Computed values

| formula | case | functional | remark | adsorption energy before reaction (negative if bound) [eV] | reaction energy (from the separated reactants to the separated products) [eV] | reaction energy (from the separated reactants to the adsorbed products, before desorption) [eV] | desorption energy of the gaseous product [eV] |
|---|---|---|---|---|---|---|---|
| silylated a-SiO2 (OSiMe3: 2.1 nm⁻², OH: 2.1 nm⁻²) | etch step (*O)3Si(OSi(CH3)3) + HCl(g) → (*O)3SiCl + Si(CH3)3(OH)(g) (HCl replacing OSi(CH3)3), scission of the 1.59 Å bond at the Si with starting Si-O bonds of 1.59, 1.61, 1.65 and 1.65 Å, in-plane cell area 1.45 nm² | HSE06-D3(BJ)//r2SCAN+rVV10 with a CCSD(T) cluster correction | not checked against measurements; one patch of a glass that a learned potential made; one site of one small amorphous model | -0.39 | 0.75 | 0.27 | 0.48 |